Computed values

Si4O5N2 layer on Si(001), Si dangling bond (backed by three Si, a centre of the Pb family) near the interface, 0.9 Å into the Si from interface 1, total charge 0, reaction: Si-H + H′2 → Si-H′ + HH′
functional: HISS + transition-state theory with a kT/h prefactor
remark: one path at one site in one model; the same calculation in HSE06 missed its lab check
log10 kf (kf in s⁻¹, ZPE-corrected) at 125 °C: -13.8
log10 kf (kf in s⁻¹, ZPE-corrected) at 400 °C: -2.7
log10 of the ZPE-corrected reverse rate constant in s⁻¹ at 125 °C: -12.3
log10 of the ZPE-corrected reverse rate constant in s⁻¹ at 400 °C: -1.8

non-defective In–O bond near the a-Al2O3/In2O3(001) (bixbyite) interface, 0.6 Å into the bixbyite In2O3 from interface 2, total charge 0, reaction: In-O + H2O → In-OH + H-O
functional: r²SCAN + transition-state theory with a kT/h prefactor
remark: one path at one site in one model; the reactants have a lower arrangement; not checked against measurements
log10 kf (kf in s⁻¹, ZPE-corrected) at 125 °C: 6.3
log10 kf (kf in s⁻¹, ZPE-corrected) at 400 °C: 9.2

a regular O atom near the interface of amorphous HfO2 on amorphous InGaZnO4, 0.7 Å into the amorphous InGaZnO4 from interface 1, total charge +1, reaction: O-H → H on another O, sought towards the channel's middle
functional: HSE06 + transition-state theory with a kT/h prefactor
remark: one path at one site in one model; not checked against measurements
log10 kf (kf in s⁻¹, ZPE-corrected) at 125 °C: 5.4
log10 kf (kf in s⁻¹, ZPE-corrected) at 400 °C: 8.7
log10 of the ZPE-corrected reverse rate constant in s⁻¹ at 125 °C: 5.5
log10 of the ZPE-corrected reverse rate constant in s⁻¹ at 400 °C: 8.8

Si dangling bond (backed by three N) near the interface of SiO2 on Si3N4, 2.0 Å into the amorphous Si3N4 from interface 1, total charge 0, reaction: Si-H → bare Si + H on a nearby anion
functional: RPBE + transition-state theory with a kT/h prefactor
remark: one path at one site in one model; not checked against measurements
log10 kf (kf in s⁻¹, ZPE-corrected) at 125 °C: -25.5
log10 kf (kf in s⁻¹, ZPE-corrected) at 400 °C: -9.6

near-interface oxygen vacancy in a-SiO2/a-InGaZnO4, 5.9 Å into the amorphous SiO2 from interface 2, total charge +1, reaction: Si-H-Si → Si-Si + H on a nearby anion
functional: HISS + transition-state theory with a kT/h prefactor
remark: one path at one site in one model; not checked against measurements
log10 kf (kf in s⁻¹, ZPE-corrected) at 125 °C: -16.8
log10 kf (kf in s⁻¹, ZPE-corrected) at 400 °C: -4.5
log10 of the ZPE-corrected reverse rate constant in s⁻¹ at 125 °C: -10.9
log10 of the ZPE-corrected reverse rate constant in s⁻¹ at 400 °C: -0.9

near-interface As dangling bond back-bonded to one Al, one Ga and one In in Al2O3/As-terminated In0.5Ga0.5As(001), 1.1 Å into the In0.5Ga0.5As from interface 1, the upper As-terminated (001) face of In0.5Ga0.5As against Al2O3, total charge +1, reaction: As-H + H in a bond of the channel → bare As + H2
functional: HISS + transition-state theory with a kT/h prefactor
remark: one path at one site in one model; the bonds that change differ from those named; not checked against measurements
log10 kf (kf in s⁻¹, ZPE-corrected) at 125 °C: -6.5
log10 kf (kf in s⁻¹, ZPE-corrected) at 400 °C: 1.6
log10 of the ZPE-corrected reverse rate constant in s⁻¹ at 125 °C: -2.5
log10 of the ZPE-corrected reverse rate constant in s⁻¹ at 400 °C: 4.0

a regular Hf-O bond near the interface of amorphous HfO2 on amorphous SiO2, 2.1 Å into the amorphous HfO2 from interface 1, total charge 0, reaction: among the atoms of Hf-O + NH3, a step that breaks Hf-O, Hf-O, Hf-O, Hf-O, Hf-O, Hf-O, Hf-O and N-H and forms Hf-O, Hf-N, Hf-O and O-H
functional: r²SCAN + transition-state theory with a kT/h prefactor
remark: one path at one site in one model; a more direct path may be much lower; an end point may not be fully relaxed; more than one step, with one saddle converged; not checked against measurements
log10 kf (kf in s⁻¹, ZPE-corrected) at 125 °C: -18.9
log10 kf (kf in s⁻¹, ZPE-corrected) at 400 °C: -5.7

regular Si-N bond near the interface of nitrided SiO2 on 4H-SiC(11-20), 0.8 Å into the 4H-SiC from interface 1, total charge 0, reaction: Si-N + H2 → Si-H + H-N
functional: HISS + transition-state theory with a kT/h prefactor
remark: one path at one site in one model; not checked against measurements
log10 kf (kf in s⁻¹, ZPE-corrected) at 125 °C: -15.0
log10 kf (kf in s⁻¹, ZPE-corrected) at 400 °C: -3.3
log10 of the ZPE-corrected reverse rate constant in s⁻¹ at 125 °C: -0.2
log10 of the ZPE-corrected reverse rate constant in s⁻¹ at 400 °C: 5.4

Si dangling bond with mixed back-bonding (two O, one Si) near SiO2-covered Si(001), model 2, 0.9 Å into the amorphous SiO2 from interface 1, total charge 0, reaction: Si-H → H in one of that atom's back bonds
functional: HSE06 + transition-state theory with a kT/h prefactor
remark: one path at one site in one model; the bonds that change differ from those named; this method missed its lab check
log10 kf (kf in s⁻¹, ZPE-corrected) at 125 °C: -18.3
log10 kf (kf in s⁻¹, ZPE-corrected) at 400 °C: -5.3
log10 of the ZPE-corrected reverse rate constant in s⁻¹ at 125 °C: -3.1
log10 of the ZPE-corrected reverse rate constant in s⁻¹ at 400 °C: 3.7

regular O atom near the interface of HfO2/SiO2 on Si(001), 1.3 Å into the amorphous SiO2 from interface 1, the upper (001) face of Si against SiO2, total charge +1, reaction: H in a bond of the channel → H on the interface's O
functional: HSE06 + transition-state theory with a kT/h prefactor
remark: one path at one site in one model; the reactants have a lower arrangement; not checked against measurements
log10 kf (kf in s⁻¹, ZPE-corrected) at 125 °C: -7.4
log10 kf (kf in s⁻¹, ZPE-corrected) at 400 °C: 1.1

Si₂Ge-back-bonded Ge dangling bond near the interface of SiO2 with strain-free Si0.5Ge0.5(001), 0.9 Å into the Si0.5Ge0.5 from interface 1, total charge 0, reaction: Ge• + HF → Ge-F + H
functional: HISS + transition-state theory with a kT/h prefactor
remark: one path at one site in one model; the released atom ends up bonded, not free; not checked against measurements
log10 kf (kf in s⁻¹, ZPE-corrected) at 125 °C: -3.8
log10 kf (kf in s⁻¹, ZPE-corrected) at 400 °C: 3.3

Si dangling bond back-bonded to three C atoms near the Al2O3/4H-SiC(0001) interface, 0.8 Å into the 4H-SiC from interface 1, the Si face, (0001), of 4H-SiC against Al2O3, total charge +1, reaction: Si-H + H on an anion → bare Si + H2
functional: HISS + transition-state theory with a kT/h prefactor
remark: one path at one site in one model; the same calculation in HSE06 missed its lab check
log10 kf (kf in s⁻¹, ZPE-corrected) at 125 °C: -8.1
log10 kf (kf in s⁻¹, ZPE-corrected) at 400 °C: 0.7

ordinary Zn–O bond in the vicinity of the interface of amorphous Al2O3 on amorphous InGaZn4O7, 0.1 Å into the amorphous InGaZn4O7 from interface 2, total charge 0, reaction: Zn-O + H2O → Zn-OH + H-O
functional: r²SCAN + transition-state theory with a kT/h prefactor
remark: one path at one site in one model; the bonds that change differ from those named; an end point may not be fully relaxed; more than one step, with one saddle converged; not checked against measurements
log10 kf (kf in s⁻¹, ZPE-corrected) at 125 °C: -3.1
log10 kf (kf in s⁻¹, ZPE-corrected) at 400 °C: 3.7

near-interface oxygen vacancy in a-Al2O3/a-InGa3Zn2O8, 1.1 Å into the amorphous InGa3Zn2O8 from interface 1, total charge +2, reaction: H in the O vacancy + H on a nearby anion → the vacancy + H2
functional: r²SCAN + transition-state theory with a kT/h prefactor
remark: one path at one site in one model; the reactants have a lower arrangement; not checked against measurements
log10 kf (kf in s⁻¹, ZPE-corrected) at 125 °C: 0.0
log10 kf (kf in s⁻¹, ZPE-corrected) at 400 °C: 5.5

an O vacancy near the interface of orthorhombic Hf0.5Zr0.5O2(100) on amorphous SiO2, 0.7 Å into the orthorhombic Hf0.5Zr0.5O2 from interface 1, total charge +1, reaction: H in the O vacancy → the vacancy + H on a nearby anion
functional: HISS + transition-state theory with a kT/h prefactor
remark: one path at one site in one model; not checked against measurements
log10 kf (kf in s⁻¹, ZPE-corrected) at 125 °C: -27.4
log10 kf (kf in s⁻¹, ZPE-corrected) at 400 °C: -10.7
log10 of the ZPE-corrected reverse rate constant in s⁻¹ at 125 °C: 7.9
log10 of the ZPE-corrected reverse rate constant in s⁻¹ at 400 °C: 10.2

an O vacancy near the interface of amorphous HfO2 on amorphous In3GaZn2O8, 6.3 Å into the amorphous In3GaZn2O8 from interface 2, total charge +1, reaction: H in the O vacancy → the vacancy + H on a nearby anion
functional: HSE06 + transition-state theory with a kT/h prefactor
remark: one path at one site in one model; may include a change elsewhere in the stack; not checked against measurements
log10 kf (kf in s⁻¹, ZPE-corrected) at 125 °C: -4.3
log10 kf (kf in s⁻¹, ZPE-corrected) at 400 °C: 3.0

Si dangling bond with three Si back-bonds near the SiO2/Si0.75Ge0.25(001) interface, the Si0.75Ge0.25 strained to Si, 0.8 Å into the Si0.75Ge0.25 from interface 2, total charge 0, reaction: Si• + H2 → Si-H + H
functional: HSE06 + transition-state theory with a kT/h prefactor
remark: one path at one site in one model; the released atom ends up bonded, not free; an end point may not be fully relaxed; this method missed its lab check
log10 kf (kf in s⁻¹, ZPE-corrected) at 125 °C: 0.5
log10 kf (kf in s⁻¹, ZPE-corrected) at 400 °C: 5.8

an O vacancy near the interface of amorphous Al2O3 on amorphous SiO2, 1.2 Å into the amorphous Al2O3 from interface 1, total charge 0, reaction: the O vacancy + H2 → 2 H on its cations
functional: RPBE + transition-state theory with a kT/h prefactor
remark: one path at one site in one model; not checked against measurements
log10 kf (kf in s⁻¹, ZPE-corrected) at 125 °C: 7.9
log10 kf (kf in s⁻¹, ZPE-corrected) at 400 °C: 10.2
log10 of the ZPE-corrected reverse rate constant in s⁻¹ at 125 °C: -19.9
log10 of the ZPE-corrected reverse rate constant in s⁻¹ at 400 °C: -6.3

ordinary In–O bond in the vicinity of the interface of amorphous Al2O3 on amorphous In3GaZn2O8, 3.3 Å into the amorphous In3GaZn2O8 from interface 2, total charge 0, reaction: among the atoms of In-O + HF, a step that breaks Zn-O and O-H and forms Zn-O, Zn-O and O-H
functional: r²SCAN+rVV10 + transition-state theory with a kT/h prefactor
remark: one path at one site in one model; a more direct path may be much lower; not checked against measurements
log10 kf (kf in s⁻¹, ZPE-corrected) at 125 °C: 0.4
log10 kf (kf in s⁻¹, ZPE-corrected) at 400 °C: 5.7
log10 of the ZPE-corrected reverse rate constant in s⁻¹ at 125 °C: -4.0
log10 of the ZPE-corrected reverse rate constant in s⁻¹ at 400 °C: 3.1

a Ge dangling bond (backed by two Ge and one O) near the interface of GeO2 on Ge(001), 0.9 Å into the Ge from interface 1, total charge +1, reaction: Ge-H + H on an anion → bare Ge + H2
functional: r²SCAN + transition-state theory with a kT/h prefactor
remark: one path at one site in one model; the reactants have a lower arrangement; not checked against measurements
log10 kf (kf in s⁻¹, ZPE-corrected) at 125 °C: 4.1
log10 kf (kf in s⁻¹, ZPE-corrected) at 400 °C: 8.0

near-interfacial oxygen vacancy in the Al2O3/Si(001) system, 0.2 Å into the amorphous Al2O3 from interface 1, the upper (001) face of Si against Al2O3, total charge 0, reaction: among the atoms of the O vacancy + H2, a step that breaks Si-Si, Al-O, O-Al, O-Al and H-H and forms Si-H, Si-H, Si-H and Al-H
functional: HSE06 + transition-state theory with a kT/h prefactor
remark: one path at one site in one model; a more direct path may be much lower; not checked against measurements
log10 kf (kf in s⁻¹, ZPE-corrected) at 125 °C: -9.2
log10 kf (kf in s⁻¹, ZPE-corrected) at 400 °C: 0.1
log10 of the ZPE-corrected reverse rate constant in s⁻¹ at 125 °C: -1.0
log10 of the ZPE-corrected reverse rate constant in s⁻¹ at 400 °C: 4.9

Si₂Ge≡Si• centre near the HfO2/SiO2/Si0.75Ge0.25(001) interface, Si0.75Ge0.25 pseudomorphically strained to Si, 0.4 Å into the Si0.75Ge0.25 from interface 1, the upper (001) face of Si0.75Ge0.25 against SiO2, total charge 0, reaction: among the atoms of Si• + HF, a step that breaks Ge-Si, Hf-F and O-H and forms Si-F and Si-H
functional: HISS + transition-state theory with a kT/h prefactor
remark: one path at one site in one model; a more direct path may be much lower; not checked against measurements
log10 kf (kf in s⁻¹, ZPE-corrected) at 125 °C: -25.7
log10 kf (kf in s⁻¹, ZPE-corrected) at 400 °C: -9.7
log10 of the ZPE-corrected reverse rate constant in s⁻¹ at 125 °C: -14.3
log10 of the ZPE-corrected reverse rate constant in s⁻¹ at 400 °C: -2.9

S vacancy near the interface between amorphous SiO2 and monolayer MoS2, SiO2 on top, 1.5 Å into the monolayer MoS2 from interface 1, total charge 0, reaction: the S vacancy + H2 → 2 H on its cations
functional: HISS + transition-state theory with a kT/h prefactor
remark: one path at one site in one model; a higher saddle may be missing; a lower spin state wasn't relaxed; not checked against measurements
log10 kf (kf in s⁻¹, ZPE-corrected) at 125 °C: 5.1
log10 kf (kf in s⁻¹, ZPE-corrected) at 400 °C: 8.6
log10 of the ZPE-corrected reverse rate constant in s⁻¹ at 125 °C: 2.2
log10 of the ZPE-corrected reverse rate constant in s⁻¹ at 400 °C: 6.8

N vacancy near the h-BN/monolayer MoS2 interface, 1.8 Å into the h-BN from interface 1, total charge +1, reaction: the N vacancy + H2 → 2 H on its cations
functional: HSE06+D3(BJ) + transition-state theory with a kT/h prefactor
remark: one path at one site in one model; an end point may not be fully relaxed; may include a change elsewhere in the stack; not checked against measurements
log10 kf (kf in s⁻¹, ZPE-corrected) at 125 °C: 11.0
log10 kf (kf in s⁻¹, ZPE-corrected) at 400 °C: 12.0
log10 of the ZPE-corrected reverse rate constant in s⁻¹ at 125 °C: -12.2
log10 of the ZPE-corrected reverse rate constant in s⁻¹ at 400 °C: -1.7

an O vacancy near the interface of amorphous La2O3 on amorphous SiO2, 0.5 Å into the amorphous La2O3 from interface 1, total charge +1, reaction: H in the O vacancy → the vacancy + H on a nearby anion
functional: HISS + transition-state theory with a kT/h prefactor
remark: one path at one site in one model; may include a change elsewhere in the stack; not checked against measurements
log10 kf (kf in s⁻¹, ZPE-corrected) at 125 °C: -4.1
log10 kf (kf in s⁻¹, ZPE-corrected) at 400 °C: 3.1
log10 of the ZPE-corrected reverse rate constant in s⁻¹ at 125 °C: 2.2
log10 of the ZPE-corrected reverse rate constant in s⁻¹ at 400 °C: 6.8

a Ge dangling bond (backed by three Ge) near the interface of HfO2 on Ge(001), 0.7 Å into the Ge from interface 2, the lower (001) face of Ge against HfO2, total charge +1, reaction: Ge-H + H in a bond of the channel → bare Ge + H2
functional: r²SCAN + transition-state theory with a kT/h prefactor
remark: one path at one site in one model; an end point may not be fully relaxed; may include a change elsewhere in the stack; more than one step, with one saddle converged; the reactants have a lower arrangement; not checked against measurements
log10 kf (kf in s⁻¹, ZPE-corrected) at 125 °C: 2.5
log10 kf (kf in s⁻¹, ZPE-corrected) at 400 °C: 7.0

an N dangling bond (backed by two Si) near the interface of Si3N4 on the polar faces of GaN, 2.7 Å into the amorphous Si3N4 from interface 1, the Ga face, (0001), of GaN against Si3N4, total charge 0, reaction: N• + H2 → N-H + H
functional: HISS + transition-state theory with a kT/h prefactor
remark: one path at one site in one model; the bonds that change differ from those named; the released atom ends up bonded, not free; not checked against measurements
log10 kf (kf in s⁻¹, ZPE-corrected) at 125 °C: 5.5
log10 kf (kf in s⁻¹, ZPE-corrected) at 400 °C: 8.8
log10 of the ZPE-corrected reverse rate constant in s⁻¹ at 125 °C: -13.4
log10 of the ZPE-corrected reverse rate constant in s⁻¹ at 400 °C: -2.4

ordinary Zn–O bond in the vicinity of the interface of amorphous HfO2 on amorphous InGaZn4O7, 1.9 Å into the amorphous InGaZn4O7 from interface 2, total charge 0, reaction: Zn-O + H2 → Zn-H + H-O
functional: HISS + transition-state theory with a kT/h prefactor
remark: one path at one site in one model; may include a change elsewhere in the stack; not checked against measurements
log10 kf (kf in s⁻¹, ZPE-corrected) at 125 °C: 3.9
log10 kf (kf in s⁻¹, ZPE-corrected) at 400 °C: 7.8

O monovacancy near the interface of Al2O3-capped, Ga-terminated GaAs(001), 1.1 Å into the amorphous Al2O3 from interface 1, the upper cation-terminated (001) face of GaAs against Al2O3, total charge +1, reaction: H in the O vacancy → the vacancy + H on a nearby anion
functional: HSE06 + transition-state theory with a kT/h prefactor
remark: one path at one site in one model; not checked against measurements
log10 kf (kf in s⁻¹, ZPE-corrected) at 125 °C: -4.0
log10 kf (kf in s⁻¹, ZPE-corrected) at 400 °C: 3.2
log10 of the ZPE-corrected reverse rate constant in s⁻¹ at 125 °C: 5.9
log10 of the ZPE-corrected reverse rate constant in s⁻¹ at 400 °C: 9.0

near-interfacial oxygen vacancy in the Al2O3/GaN(0001) system, 4.8 Å into the amorphous Al2O3 from interface 1, the Ga face, (0001), of GaN against Al2O3, total charge +1, reaction: H in the O vacancy → the vacancy + H on a nearby anion
functional: HSE06 + transition-state theory with a kT/h prefactor
remark: one path at one site in one model; not checked against measurements
log10 kf (kf in s⁻¹, ZPE-corrected) at 125 °C: -11.8
log10 kf (kf in s⁻¹, ZPE-corrected) at 400 °C: -1.5
log10 of the ZPE-corrected reverse rate constant in s⁻¹ at 125 °C: -1.3
log10 of the ZPE-corrected reverse rate constant in s⁻¹ at 400 °C: 4.8

ordinary In–O bond in the vicinity of the interface of amorphous Al2O3 on amorphous InGaZnO4, 2.0 Å into the amorphous InGaZnO4 from interface 1, total charge 0, reaction: In-O + NH3 → In-NH2 + H-O
functional: r²SCAN + transition-state theory with a kT/h prefactor
remark: one path at one site in one model; the bonds that change differ from those named; an end point may not be fully relaxed; more than one step, with one saddle converged; not checked against measurements
log10 kf (kf in s⁻¹, ZPE-corrected) at 125 °C: 2.0
log10 kf (kf in s⁻¹, ZPE-corrected) at 400 °C: 6.7